At the r²SCAN+rVV10 level, Li₂Sr₃Bi₃ (Cmcm, no. 63) (remark: the magnetic order is undecided) shows a magnetization M of 0.1 μ_B/atom. At the r²SCAN level, Sc₂MgZn₃ (P4/mmm, no. 123) shows a magnetization M of 0.0 μ_B/atom. According to r²SCAN+U, spinel Cu₂GeO₄ (I4₁/amd, no. 141) has a magnetization M of 0.0 μ_B/atom. At the r²SCAN level, Bi₁₂RuO₂₀ (I23, no. 197) shows a magnetization M of 0.0 μ_B/atom. According to r²SCAN+U+rVV10, FeIrBr₆ (P-31c, no. 163) has a magnetization M of 0.0 μ_B/atom. According to r²SCAN, L12 ScIr₃ (Pm-3m, no. 221) has a magnetization M of 0.0 μ_B/atom. At the r²SCAN+rVV10 level, LiBaB₃S₆ (Cc, no. 9) shows a magnetization M of 0.0 μ_B/atom. According to r²SCAN, Gd4AsSe3 (I4/mmm) has a magnetization M of 0.0 μ_B/atom. According to r²SCAN, Ag₂SnTe₂Se (Cmc2₁, no. 36) has a magnetization M of 0.0 μ_B/atom. At the r²SCAN level, Mg₃Fe₈Cd (R3m, no. 160) shows a magnetization M of 1.7 μ_B/atom. According to r²SCAN, Co₃Ge₂ (Pmma, no. 51) has a magnetization M of 0.5 μ_B/atom. According to r²SCAN+rVV10, Th2BI2 (R-3m) has a magnetization M of 0.0 μ_B/atom.